{"formula": "non-crystalline Ga-Zn oxide of metal composition Ga:Zn = 2:1", "case": "Ga atom (neighbours O at 1.81, 1.84, 1.86 and 1.90 Å; nearest metal Zn at 2.83 Å), defect-free quenched configuration #1", "xc": "HSE06 ΔSCF on r2SCAN geometries", "remark": "not checked against measurements; a learned potential made the glass", "core-level Ga 2p binding-energy shift (relative to its element's mean in the defect-free film) [eV]": -0.21}
{"formula": "non-crystalline Ga-Zn oxide of metal composition Ga:Zn = 1:2", "case": "metal with a share of the trapped electrons at interstitial H (charge -1; with two electrons trapped on metals)", "xc": "HSE06 ΔSCF on r2SCAN geometries", "remark": "not checked against measurements; a learned potential made the glass; without the cell's charged background, about 0.2 eV higher per unit of positive charge; some sites may ionize in a larger cell; some sites include a lasting rearrangement of the glass; most sites are probably less stable than at charge +1", "core-level Ga 2p binding-energy shift (relative to its element's mean in the defect-free film, mean over 5 sites where that is Ga) [eV]": -0.99, "core-level Ga 2p binding-energy shift (relative to its element's mean in the defect-free film, lowest of 5 sites where that is Ga) [eV]": -1.41, "core-level Ga 2p binding-energy shift (relative to its element's mean in the defect-free film, highest of 5 sites where that is Ga) [eV]": -0.65, "core-level Zn 2p binding-energy shift (relative to its element's mean in the defect-free film, mean over 9 sites where that is Zn) [eV]": -0.25, "core-level Zn 2p binding-energy shift (relative to its element's mean in the defect-free film, lowest of 9 sites where that is Zn) [eV]": -0.56, "core-level Zn 2p binding-energy shift (relative to its element's mean in the defect-free film, highest of 9 sites where that is Zn) [eV]": 0.27}
{"formula": "amorphous InGaZnO4", "case": "Ga atom (neighbours O at 1.89, 1.90, 1.95, 2.02 and 2.03 Å; nearest metal Zn at 2.86 Å; 3.19 Å from the defect) at interstitial H (charge +1; as a hydroxyl; nearest metals Ga at 2.6 Å, In at 2.6 Å, Zn at 2.6 Å, Zn at 2.9 Å and Ga at 3.2 Å)", "xc": "LAK ΔSCF on r2SCAN geometries", "remark": "not checked against measurements; a learned potential made the glass; includes a lasting rearrangement of the glass; without the cell's charged background, about 0.2 eV higher per unit of positive charge", "core-level Ga 2p binding-energy shift (relative to its element's mean in the defect-free film) [eV]": -0.07}
{"formula": "non-crystalline Ga-Zn oxide of metal composition Ga:Zn = 5:1", "case": "Ga atom (neighbours O at 1.82, 1.89, 1.91 and 1.92 Å; nearest metal Ga at 3.11 Å; 1.91 Å from the defect) at an O vacancy (charge +2; the missing O was bonded to 4 Ga; nearest metals Ga at 1.9 Å, Ga at 2.1 Å, Ga at 2.2 Å, Ga at 2.4 Å and Ga at 3.6 Å)", "xc": "r2SCAN ΔSCF", "remark": "not checked against measurements; a learned potential made the glass; without the cell's charged background, about 0.2 eV higher per unit of positive charge", "core-level Ga 2p binding-energy shift (relative to its element's mean in the defect-free film) [eV]": 0.50}
{"formula": "beta-Ga2O3", "case": "pair made of a vacancy on the O sublattice and a vacancy on the O sublattice (V_O–V_O), charge 0, on the O site with 3 Ga at 1.84 to 1.94 Å, atom: Ga with 3 O at 1.89 to 1.93 Å and 1 Ga at 2.49 Å, 1.6 Å from the defect", "xc": "HSE06 ΔSCF on r2SCAN geometries", "remark": "such values missed their lab check, which had only other elements", "core-level Ga 2p binding-energy shift (relative to the same site in the perfect crystal) [eV]": -0.35, "core-level Ga 2p binding-energy shift (relative to the mean over Ga's sites in the perfect crystal) [eV]": -0.31}
{"formula": "bilayer of a-Al2O3 on top of a-InGaZnO4", "case": "Ga atom (bonded to 4 O at 1.88 to 2.13 Å and 1 N at 1.95 Å; bonded to the added N; 1.1 Å into the amorphous InGaZnO4 from the interface) at an O vacancy with added N (charge 0; spin moment 1 μB; 0.6 Å into the amorphous InGaZnO4 from the interface) in a stack", "xc": "r2SCAN ΔSCF on HSE06 geometries", "remark": "atoms' shifts narrowly missed their lab check; one small model of the interface; the mean of any spin-split line", "core-level Ga 2p binding-energy shift (relative to the same atom without the defect) [eV]": -0.29}
{"formula": "amorphous In-Ga-Zn-O (In:Ga:Zn = 1:3:2)", "case": "Ga atom (neighbours O at 1.88, 1.88, 1.95 and 2.02 Å; H at 1.71 Å; nearest metal In at 3.01 Å; 1.71 Å from the defect) at an O vacancy holding one H (charge +1; as H on metal; the missing O was bonded to 1 In and 2 Ga; nearest metals Ga at 1.8 Å, In at 2.1 Å, Ga at 2.8 Å, Ga at 3.2 Å and Ga at 3.2 Å)", "xc": "LAK ΔSCF on r2SCAN geometries", "remark": "not checked against measurements; a learned potential made the glass; without the cell's charged background, about 0.2 eV higher per unit of positive charge", "core-level Ga 2p binding-energy shift (relative to its element's mean in the defect-free film) [eV]": 0.06}
{"formula": "GaN", "case": "pair made of a H interstitial defect and a vacancy on the N sublattice (H_i–V_N), charge 0, atom: Ga with 3 N at 1.97 to 2.06 Å and 1 Ga at 2.70 Å, 1.8 Å from the defect", "xc": "HSE06 ΔSCF on r2SCAN geometries", "remark": "such values missed their lab check, which had only other elements", "core-level Ga 2p binding-energy shift (relative to the perfect crystal) [eV]": -0.36}
{"formula": "non-crystalline In-Ga oxide of metal composition In:Ga = 1:5", "case": "Ga atom (with a share of the trapped electrons; neighbours O at 1.91, 1.92 and 1.96 Å; nearest metal Ga at 2.57 Å; 1.44 Å from the defect) at an O vacancy (charge 0; the missing O was bonded to 3 Ga; nearest metals Ga at 1.4 Å, Ga at 1.5 Å, Ga at 2.3 Å, Ga at 2.7 Å and Ga at 3.4 Å)", "xc": "r2SCAN ΔSCF", "remark": "not checked against measurements; a learned potential made the glass; includes a lasting rearrangement of the glass", "core-level Ga 2p binding-energy shift (relative to its element's mean in the defect-free film) [eV]": 0.02}
{"formula": "amorphous In-Ga-Zn oxide (In:Ga:Zn = 3:2:1)", "case": "random atom, defect-free", "xc": "HSE06 ΔSCF on r2SCAN geometries", "remark": "not checked against measurements; a learned potential made the glass", "core-level Ga 2p binding-energy shift (relative to its element's mean in the defect-free film, mean over 4 sites) [eV]": 0.19, "core-level Ga 2p binding-energy shift (relative to its element's mean in the defect-free film, lowest of 4 sites) [eV]": -0.05, "core-level Ga 2p binding-energy shift (relative to its element's mean in the defect-free film, highest of 4 sites) [eV]": 0.78, "scatter (1σ) of the core-level Ga 2p binding-energy shift (over 4 sites) [eV]": 0.40, "core-level In 3d binding-energy shift (relative to its element's mean in the defect-free film, mean over 4 sites) [eV]": 0.13, "core-level In 3d binding-energy shift (relative to its element's mean in the defect-free film, lowest of 4 sites) [eV]": -0.11}
{"formula": "GaP", "case": "H interstitial defect (H_i), charge +1, atom: Ga with 1 H at 1.89 Å and 3 P at 2.30 Å, 1.9 Å from the defect", "xc": "PBEsol ΔSCF on r2SCAN geometries", "remark": "such values missed their lab check, which had only other elements", "core-level Ga 2p binding-energy shift (relative to the perfect crystal) [eV]": 0.86}
{"formula": "non-crystalline Ga-Zn oxide of metal composition Ga:Zn = 1:5", "case": "Ga atom (neighbours O at 1.78, 1.81 and 1.89 Å; H at 1.66 Å; nearest metal Zn at 2.82 Å; 1.66 Å from the defect) at an O vacancy holding two H (charge 0; as two H on metals; the missing O was bonded to 2 Ga and 1 Zn; nearest metals Ga at 1.7 Å, Zn at 1.9 Å, Ga at 2.9 Å, Zn at 3.4 Å and Zn at 3.6 Å)", "xc": "r2SCAN ΔSCF", "remark": "not checked against measurements; a learned potential made the glass; includes a lasting rearrangement of the glass", "core-level Ga 2p binding-energy shift (relative to its element's mean in the defect-free film) [eV]": -0.11}
{"formula": "HfO2 on GaAs(110)", "case": "Ga atom (bonded to 1 H at 1.56 Å and 3 As at 2.47 to 2.48 Å; 1.0 Å into the GaAs from the interface) in a stack", "xc": "r2SCAN ΔSCF on HSE06 geometries", "remark": "atoms' shifts narrowly missed their lab check; one small model of the interface", "core-level Ga 2p binding-energy shift (relative to the mean line inside the GaAs) [eV]": -0.45}
{"formula": "amorphous In-Ga-Zn oxide (In:Ga:Zn = 5:1:3)", "case": "Ga atom (with a share of the trapped electrons; neighbours O at 1.87, 1.87 and 1.98 Å; nearest metal In at 2.71 Å; 2.09 Å from the defect) at an O vacancy holding one H (charge -1; as H on metal; the missing O was bonded to 1 Ga and 2 Zn; nearest metals Zn at 2.0 Å, Zn at 2.0 Å, Ga at 2.1 Å, In at 2.6 Å and Ga at 3.3 Å)", "xc": "HSE06 ΔSCF on r2SCAN geometries", "remark": "not checked against measurements; a learned potential made the glass; metals trap two of the electrons, and in HSE06 such forms are almost never as stable as charge +1; without the cell's charged background, about 0.2 eV higher per unit of positive charge", "core-level Ga 2p binding-energy shift (relative to its element's mean in the defect-free film) [eV]": -0.14}
{"formula": "amorphous In-Ga-Zn-O (In:Ga:Zn = 10:1:1)", "case": "Ga atom (with a share of the trapped electrons; neighbours O at 1.85 and 1.86 Å; nearest metal In at 2.90 Å; 2.86 Å from the defect) at an O vacancy holding one H (charge -1; as H on metal; the missing O was bonded to 3 In; nearest metals In at 2.1 Å, In at 2.2 Å, In at 2.4 Å, Ga at 2.9 Å and In at 3.5 Å)", "xc": "HSE06 ΔSCF on r2SCAN geometries", "remark": "not checked against measurements; a learned potential made the glass; it may ionize in a larger cell; metals trap two of the electrons, and in HSE06 such forms are almost never as stable as charge +1; includes a lasting rearrangement of the glass; without the cell's charged background, about 0.2 eV higher per unit of positive charge", "core-level Ga 2p binding-energy shift (relative to its element's mean in the defect-free film) [eV]": -0.45}
{"formula": "amorphous In-Ga oxide (In:Ga = 3:1)", "case": "Ga atom (with a share of the trapped electrons; neighbours O at 1.84, 1.87 and 1.89 Å; nearest metal In at 2.83 Å; 1.77 Å from the defect) at an O vacancy (charge 0; the missing O was bonded to 2 In and 2 Ga; nearest metals Ga at 1.8 Å, In at 1.9 Å, Ga at 2.2 Å, In at 2.7 Å and Ga at 3.3 Å)", "xc": "LAK ΔSCF on r2SCAN geometries", "remark": "not checked against measurements; a learned potential made the glass; it may ionize in a larger cell", "core-level Ga 2p binding-energy shift (relative to its element's mean in the defect-free film) [eV]": -1.01}